Computed values

Within DFT-PBEsol, Ba2Ag3In (space group Cm) is found to have an E_f of -0.29 eV per atom. Within optB88-vdW, MgTiRuIr (space group Imm2) is found to have a mean density of states in a window of roughly ±0.4 eV centred on EF of 0.654 states/eV per atom. Within DFT-HSE06, Cu6Si2N (space group Fm-3m) (remark: doubtful) is found to have a mean density of states in a window of roughly ±0.2 eV centred on EF of 0.360 states/eV per atom. GaSeS (space group Pmna) was studied in TASK, where its hole effective mass (harmonic mean over directions) equals 0.662 m_e. Within DFT-PBEsol, InGaTlSb3 (space group Cc) is found to have a min. optical phonon freq. at Γ (imag. as negative) of 27.27 cm-1. Na3MnH6 (space group R-3) was studied in HSEsol, where its min. optical phonon freq. at Γ (imag. as negative) equals -53.53 cm-1. Within MACE-MPA-0 (machine-learned potential), Sc3HfN4 (space group Cmmm) is found to have a bulk modulus B of 217 GPa. CaPdAg4 (space group F-43m) (+1% equibiaxial strain in (111), other strain components zero) was studied in DFT-HSE06, where its mean density of states in a window of roughly ±0.2 eV centred on EF equals 0.255 states/eV per atom, its E_strained − E_unstrained equals 2.006 meV per atom and its average in-plane stress (tensile positive) equals 1.596 GPa.